formula	symmetry	method	remark	result	expt.
AgNiCa2C	P4/mmm	PET-OMat-S (machine-learned potential)	-	C44 21.19 GPa; Voigt-Reuss-Hill Poisson ratio ν_VRH 0.271	-
Hf3Ti4C3N4	I4mm	PET-MAD-S 1.6 (machine-learned potential)	-	C44 139.9 GPa; Voigt-Reuss-Hill Poisson ratio ν_VRH 0.218	-
ZnNi12Cr3	P4/mmm	MACE-MPA-0 (machine-learned potential)	-	C44 130.2 GPa; Voigt-Reuss-Hill Poisson ratio ν_VRH 0.271	-
Ir2Co3Y	P6/mmm	MACE-MPA-0 (machine-learned potential)	-	C44 67.58 GPa; ω_max(Γ) of the simulation cell 237.8 1/cm; Voigt-Reuss-Hill Poisson ratio ν_VRH 0.307; polycrystalline longitudinal elastic wave velocity vl 4.689 km s⁻¹; polycrystalline shear wave velocity 2.472 km s⁻¹; θD from the mean sound velocity 330.3 K	-
Bi3Sn2In5Au5	R3m	PET-OMAD-S (machine-learned potential)	-	C44 10.99 GPa; Voigt-Reuss-Hill Poisson ratio ν_VRH 0.433	-
Sn2PdPt3La2	P3m1	MACE-MPA-0 (machine-learned potential)	-	C44 37.96 GPa; Voigt-Reuss-Hill Poisson ratio ν_VRH 0.311; polycrystalline longitudinal elastic wave velocity vl 3.606 km s⁻¹; polycrystalline shear wave velocity 1.888 km s⁻¹; θD from the mean sound velocity 221.4 K	-
Pt2Pd3Cu	P4/mmm	EAM (force field)	-	C44 84.58 GPa; Voigt-Reuss-Hill Poisson ratio ν_VRH 0.364; polycrystalline longitudinal elastic wave velocity vl 4.323 km s⁻¹; polycrystalline shear wave velocity 2.000 km s⁻¹; θD from the mean sound velocity 276.4 K	-
Al4NP3	R3m	MACE-MPA-0+D3(BJ) (machine-learned potential)	-	C44 37.61 GPa; Voigt-Reuss-Hill Poisson ratio ν_VRH 0.330; empirical-model Hv 6.170 GPa; polycrystalline longitudinal elastic wave velocity vl 7.973 km s⁻¹; polycrystalline shear wave velocity 4.019 km s⁻¹; θD from the mean sound velocity 515.5 K	-
VMo4GeSi2	I4/mcm	PET-OMat-S (machine-learned potential)	-	C44 95.30 GPa; Voigt-Reuss-Hill Poisson ratio ν_VRH 0.285; polycrystalline longitudinal elastic wave velocity vl 6.704 km s⁻¹; polycrystalline shear wave velocity 3.675 km s⁻¹; θD from the mean sound velocity 501.3 K	-
Lu4Sr3O9	R3	MACE-MPA-0 (machine-learned potential)	-	C44 43.34 GPa; ω_max(Γ) of the simulation cell 638.3 1/cm; Voigt-Reuss-Hill Poisson ratio ν_VRH 0.293; polycrystalline longitudinal elastic wave velocity vl 5.109 km s⁻¹; polycrystalline shear wave velocity 2.763 km s⁻¹; θD from the mean sound velocity 368.4 K	-
potassium tantalate	P4mm	PBEsol	-	C44 99.59 GPa; Voigt-Reuss-Hill Poisson ratio ν_VRH 0.239; polycrystalline longitudinal elastic wave velocity vl 7.263 km s⁻¹; polycrystalline shear wave velocity 4.253 km s⁻¹; θD from the mean sound velocity 602.4 K	KTaO3 (Pm-3m): Poisson's ratio 0.27, Debye temperature 311 K (single crystal)
FeV3Ti2	R-3m	MACE-MPA-0 (machine-learned potential)	doubtful: it relaxed to a cell whose proportions differ from the given one's by over 8%	C44 69.98 GPa; Voigt-Reuss-Hill Poisson ratio ν_VRH 0.335	-
Sn2FeZr3Hf3	P-62m	PET-OMat-S (machine-learned potential)	-	C44 73.17 GPa; ω_max(Γ) of the simulation cell 210.7 1/cm; energy relative to the composition-weighted average of Zr6FeSn2 and Hf6FeSn2 in their P-62m forms 24.65 meV atom⁻¹; Voigt-Reuss-Hill Poisson ratio ν_VRH 0.278; polycrystalline longitudinal elastic wave velocity vl 4.369 km s⁻¹; polycrystalline shear wave velocity 2.421 km s⁻¹	-
TiW6	R-3	EAM (force field)	-	C44 126.4 GPa; Voigt-Reuss-Hill Poisson ratio ν_VRH 0.280; polycrystalline longitudinal elastic wave velocity vl 5.101 km s⁻¹; polycrystalline shear wave velocity 2.822 km s⁻¹; θD from the mean sound velocity 370.6 K	-
AlGa2Zr6	P-62m	PET-OMAD-S (machine-learned potential)	-	C44 47.35 GPa; Voigt-Reuss-Hill Poisson ratio ν_VRH 0.349; polycrystalline longitudinal elastic wave velocity vl 4.673 km s⁻¹; polycrystalline shear wave velocity 2.251 km s⁻¹; θD from the mean sound velocity 276.1 K	-
SnPb5S4Se2	P-3m1	PBEsol	-	C44 50.42 GPa; Voigt-Reuss-Hill Poisson ratio ν_VRH 0.269; polycrystalline longitudinal elastic wave velocity vl 3.607 km s⁻¹; polycrystalline shear wave velocity 2.027 km s⁻¹; θD from the mean sound velocity 226.4 K	-